DFT results

We ran DFT-r2SCAN on Mn3FeGe2 (Ibam) and found that its shortest Mn–Ge distance is 2.50 angstrom and its shortest Fe–Ge distance is 2.51 angstrom.

When CsRbCu$_2$S$_2$ (P2$_1$/m, No. 11) is calculated with r2SCAN+rVV10, the shortest Cu–S distance is 2.14 angstrom, the shortest Rb–S distance is 3.32 angstrom and the shortest Cs–S distance is 3.46 angstrom.

We ran r2SCAN+rVV10 on C$_4$H$_{15}$NO$_{12}$Si$_5$ (P2$_1$, No. 4) and found that its shortest H–O distance is 1.00 angstrom, its shortest H–C distance is 1.09 angstrom, its shortest N–C distance is 1.49 angstrom and its shortest Si–O distance is 1.59 angstrom.

When Ca$_6$AuZn$_5$ (Cmmm, No. 65) is calculated with DFT-r2SCAN, the shortest Ca–Zn distance is 3.09 angstrom and the shortest Ca–Au distance is 3.12 angstrom.